Simulation summary

compound & symmetry & case & method & remark & result \\
\hline
Ti-Ni-Zn compound Ti4NiZn & No. 123 & (101) surface, slab thickness = 11.4 Å & r2SCAN+rVV10 & - & work function φ 3.24 eV \\
Fr1 Li1 Po1 & No. 129 & - & DSH & - & calculated widest band gap in the vicinity of the Fermi level 2.492 eV; calculated gap between the highest occupied and lowest unoccupied levels 2.492 eV \\
palladium nickel telluride Pd2NiTe6 & No. 162 & (10-10) surface, slab thickness = 11.9 Å & HSE06 & - & calculated E_gap 0.00 eV \\
CoGa2Al6 & Immm & (110) surface, 13.5 Å film & OFR2 & - & near-Fermi-level density of states (DOS, window half-width ≈ 0.2 eV) 0.233 states/eV per atom \\
titanium dibromide & - & vanadium atom occupying a Ti lattice site in a sheet, V doping level: 25% & PBEsol & doubtful: the cell's symmetry or starting geometry may have kept it from a lower structure & CBM depth below vacuum 3.93 eV \\
lutetium thallium fluoride Lu2TlF7 & No. 65 & (100) surface, slab thickness = 13.7 Å & HISS & - & ionization potential (IP) 8.93 eV \\
I1 K5 O2 Pd1 & No. 123 & Sr atom occupying a K lattice site (14-fold site), 1-in-20 replacement & HSE06 & - & calculated widest band gap in the vicinity of the Fermi level 1.483 eV; calculated gap between the highest occupied and lowest unoccupied levels 0.000 eV \\
Cu3AgZn2Sn2S8 & P1 & - & PBEsol & - & bulk modulus K 73 GPa \\
GaAl2N3 & P31m & - & HSE06 & doubtful: it includes the strain energy of another functional's geometry & heat of formation -1.24 eV per atom \\
Cd4HgSe5 & R3m & - & r2SCAN & - & volume per atom 29.1 A^3/atom \\
KCrC4H4O10 & C2/m & neutral F interstitial, 40-atom cell, from the pure elements & r2SCAN & - & defect formation energy -1.01 eV \\
zirconium titanium nitride Zr2TiN & No. 194 & (10-10) surface, slab thickness = 11.0 Å & PET-OMat-S (machine-learned potential) & - & γ_surf 1.72 J/m² \\